Simulation summary

1. Mg2Cd4SeTe5 [Pmm2], Au substituting for Mg (site 2 of 2), 1 in 4: HSE06 (remark: doubtful: it includes the strain energy of another functional's geometry) substitution energy 2.87 eV
2. CoNi3CuAl5 [P4mm], Au substituting for Ni (site 1 of 3), 1 in 12: PBEsol substitution energy 0.92 eV